First-principles data

Within GGA-PBEsol, Sr5N2SeS in #8 is found to have an average electron effective mass of 0.25 mₑ.
Li2Al2SeS3 in #5 was studied in revTPSS, where its average electron effective mass equals 0.42 mₑ.
Within GGA-PBEsol, Ba3SrO8 in Fmmm (remark: doubtful) is found to have an average electron effective mass of 0.74 mₑ.
Within mTASK, Ag2HfCl6 in #162 (remark: doubtful) is found to have an average electron effective mass of 1.40 mₑ.
Within GGA-PBEsol, La7LuSi8O28 in #1 (remark: doubtful: two programs disagree under PBEsol) is found to have an average electron effective mass of 9.06 mₑ.
Ba2SnTe3 in #15 was studied in WC, where its average electron effective mass equals 0.29 mₑ.
Within r²SCAN, CsCdInP2 in C2/m is found to have an average electron effective mass of 0.18 mₑ.
Within vdW-DF-cx, Ge2SnCl8 in #12 (remark: doubtful) is found to have an average electron effective mass of 1.01 mₑ.